Calculated properties

compound; space group; case; method; remark; result
ZrSn3S6Se2; P3m1; As substituting for S (site 4 of 6), 1 in 18; r²SCAN+D3(BJ); -; "net spin magnetic moment per cell 1 μ_B; largest single-site spin moment (m_max) 0.391 μ_B"
Mn3 N2; I4/mmm; Bi_Mn (5-fold site), substitution level 1/24; DFT-HSE06; -; "net spin magnetic moment per cell 0.910 μ_B; largest single-site spin moment (m_max) 3.662 μ_B"
Cd1 Cl4 K2; C2/m; Se_Cl (next to 2 Cd), substitution level 1/16; r²SCAN-L; -; "net spin magnetic moment per cell 1.001 μ_B; largest single-site spin moment (m_max) 0.529 μ_B"
VSe2; -; neutral Se vacancy in a sheet, 36-atom cell; DFT-PBEsol; doubtful: the moment doesn't fit the electron count, so bands are partly filled on this k-mesh; "net spin magnetic moment per cell 4.767 μ_B; largest single-site spin moment (m_max) 0.540 μ_B"
LaCrO4; P21/c; N substituting for O (site 1 of 4), 1 in 16; r²SCAN+rVV10; -; "net spin magnetic moment per cell 3 μ_B; largest single-site spin moment (m_max) 0.807 μ_B"
Ag2 As1 Cu1 O4; P1; Hg_Ag (8-fold site), substitution level 1/10; AM05; doubtful: a missing or small moment may come from starting with too little spin, or none; "net spin magnetic moment per cell 0.000 μ_B; largest single-site spin moment (m_max) 0.000 μ_B"
Ba1 F1 Ga1 O4 Sr2; I4/mcm; P_O, substitution level 1/16; DFT-r2SCAN; -; "net spin magnetic moment per cell 1 μ_B; largest single-site spin moment (m_max) 0.369 μ_B"
Al1 F5 Mn1; Cmcm; Fe_Mn, substitution level 1/6; r²SCAN+rVV10; -; "net spin magnetic moment per cell 29 μ_B; largest single-site spin moment (m_max) 4.369 μ_B"
Nb1 Os1 Sb1; F4̄3m; neutral Os_Sb, cell size N_atoms = 24; DFT-PBEsol; -; "net spin magnetic moment per cell 1.065 μ_B; largest single-site spin moment (m_max) 0.253 μ_B"
ordered W₀.₂Mo₀.₈S₁.₆Se₀.₄; Cm; Br_S (site 4 of 8), substitution level 1/24; rVV10; doubtful: it relaxed to a cell whose proportions differ from the given one's by over 8%; "net spin magnetic moment per cell 0.520 μ_B; largest single-site spin moment (m_max) 0.123 μ_B"
TiGeO4; Pmmm; N substituting for O (next to 3 Ge), 6.25% N; r²SCAN+D3(BJ); -; "net spin magnetic moment per cell 1 μ_B; largest single-site spin moment (m_max) 0.743 μ_B"
O2 Sc1; C2/m; Zr_Sc, substitution level 1/8; LAK; -; "net spin magnetic moment per cell 1 μ_B; largest single-site spin moment (m_max) 0.232 μ_B"
monoclinic InNbO₄; -; Te_In, substitution level 1/4; AM05; -; "net spin magnetic moment per cell 0.969 μ_B; largest single-site spin moment (m_max) 0.250 μ_B"
Rb2AgCrCl6; R-3; Se substituting for Cl, 1 in 18; r²SCAN+rVV10; doubtful: the run may have ended in a false, metastable or unconverged electronic or spin state; net spin magnetic moment per cell 10 μ_B
Cl6 Mn1 Sn1 Tl2; R3̄; In_Mn, substitution level 1/4; DFT-r2SCAN; "not the ground state; doubtful: the moment doesn't fit the electron count, so bands are partly filled on this k-mesh"; "net spin magnetic moment per cell 15 μ_B; largest single-site spin moment (m_max) 4.523 μ_B"
KOsOCl4; -; substitutional Rb on the K site in a sheet, 1 out of 4; DFT-r2SCAN; doubtful; net spin magnetic moment per cell 2.673 μ_B
Gd1 I1 S1; -; P_S in a sheet, substitution level 1/12; DFT-PBEsol; -; "net spin magnetic moment per cell 83 μ_B; largest single-site spin moment (m_max) 6.920 μ_B"
Te1 Zn1; -; Sc_Zn, substitution level 1/16; r²SCAN+rVV10; doubtful: the moment doesn't fit the electron count, so bands are partly filled on this k-mesh; "net spin magnetic moment per cell 0.775 μ_B; largest single-site spin moment (m_max) 0.464 μ_B"
As2 Cu1 Mg2 O8; P1̄; neutral Va_Mg, cell size N_atoms = 26; DFT-r2SCAN; -; "net spin magnetic moment per cell 0.000 μ_B; largest single-site spin moment (m_max) 0.000 μ_B"
O2 Si1; P2₁2₁2₁; Au_Si (site 2 of 2), substitution level 1/16; DFT-PBEsol; -; "net spin magnetic moment per cell 1 μ_B; largest single-site spin moment (m_max) 0.255 μ_B"
Cd1 Li2 O4 Si1; Pmn2₁; In_Si, substitution level 1/4; DFT-r2SCAN; -; "net spin magnetic moment per cell 1 μ_B; largest single-site spin moment (m_max) 0.299 μ_B"
S3 Se1 V1 W1; P3m1; Sb_S (site 1 of 6), substitution level 1/18; HISS; -; "net spin magnetic moment per cell 7.244 μ_B; largest single-site spin moment (m_max) 1.208 μ_B"
Cs2Te3; Immm; Sb substituting for Te (4-fold site), 1 in 21; DFT-HSE06; -; "net spin magnetic moment per cell 1 μ_B; largest single-site spin moment (m_max) 0.398 μ_B"
Cs2 K2 O4 Os1; C2/m; Sb_Os, substitution level 1/4; DFT-r2SCAN; -; "net spin magnetic moment per cell 7 μ_B; largest single-site spin moment (m_max) 0.959 μ_B"
Rb4K2Fe2O5; Cm; Al substituting for Fe (site 1 of 2), 1 in 4; LDA+U; -; "net spin magnetic moment per cell 4.981 μ_B; largest single-site spin moment (m_max) 3.628 μ_B"
Cd1 S5 Se1 Zn5; R3; neutral Cuᵢ, cell size N_atoms = 24; AM05; doubtful; "net spin magnetic moment per cell 0.333 μ_B; largest single-site spin moment (m_max) 0.092 μ_B"
Al1 O4 W1; C2/m; Fe_Al, substitution level 1/8; Hartree-Fock; -; "net spin magnetic moment per cell 5 μ_B; largest single-site spin moment (m_max) 4.522 μ_B"
Ag2 Br4 Hg1; I4̄2m; neutral Br_Hg, cell size N_atoms = 35; DFT-r2SCAN; -; "net spin magnetic moment per cell 1 μ_B; largest single-site spin moment (m_max) 0.092 μ_B"
Ba1 F6 Rh1; R3̄m; S_F, substitution level 1/18; DFT-r2SCAN; doubtful; net spin magnetic moment per cell 3.993 μ_B
Ba2 Cr1 F1 O3; P4/nmm; neutral Va_Ba (next to 5 F and 4 O), cell size N_atoms = 28; DFT-PBEsol; -; "net spin magnetic moment per cell 10 μ_B; largest single-site spin moment (m_max) 2.225 μ_B"
Al1 Bi1 Mg2 O6; R3; neutral Va_Mg (site 2 of 2), cell size N_atoms = 40; DFT-PBEsol; -; "net spin magnetic moment per cell 2 μ_B; largest single-site spin moment (m_max) 0.294 μ_B"
ordered Rb₀.₈K₀.₂F; Immm; neutral Fᵢ, cell size N_atoms = 30; r²SCAN+D3(BJ)-ATM; -; "net spin magnetic moment per cell 1 μ_B; largest single-site spin moment (m_max) 0.507 μ_B"